DFT results

## Ir4Sc2Mg2B in I4/mmm, (101) surface plane, 4.7 Å thick film
GAM results
work function: 4.18 eV

## Rh5Hf4Sc in P4/mmm, (110) surface plane, 6.9 Å thick film
GGA-PBEsol results
work function: 4.11 eV

## Mo4WGe10 in Fmmm, (010) surface plane, 8.2 Å thick film
HSEsol results
work function: 4.52 eV

## Ti2HfSi2 in P4/mbm, (101) surface plane, 10.5 Å thick film
HSE results
work function: 3.68 eV

## Ba3MgAg2 in P4/mmm, (110) surface, 11.4 Å film
MS-B86bl results
work function: 2.13 eV

## Rh3Sr2Sb4 in Fmmm, (001) surface plane, 13.3 Å thick film
HSE results
work function: 3.61 eV

## Al3IrLa in I4mm, (100) surface plane, 4.3 Å thick film
GGA-PBEsol results
work function: 3.11 eV

## Ga2AuPt in Pmc21, (010) surface plane, 12.7 Å thick film
r²SCAN results
work function: 4.60 eV

## WTa in P-1, (010) surface plane, 10.5 Å thick film
DFT-LDA results
work function: 4.43 eV

## CuAuPt2 in R-3m, (11-20) surface plane, 12.4 Å thick film
HISS results
work function: 5.03 eV

## Ga2Ru in Fddd, (001) surface plane, 8.7 Å thick film
r²SCAN results
work function: 4.40 eV

## TaRuRhGa in I-4m2, (100) surface, 6.2 Å film
HSE results
work function: 4.54 eV

## Ag2Ca4Sr in P21/m, (001) surface plane, 8.2 Å thick film
r2SCAN+SOC results
work function: 2.61 eV

## Zn2Rh4Sr3, (001)-oriented slab, around 8 Å in thickness, indices relative to the ordered structure's axes, outermost Rh exchanged for Ir
r²SCAN results
remark: doubtful
work function: 2.86 eV

## TaV3Te8 in R-3m, sheet, 2 layers
rev-vdW-DF2 results
work function: 4.97 eV

## Ni3Ir2 in R-3m, (10-11) surface plane, 6.8 Å thick film
r²SCAN results
work function: 4.85 eV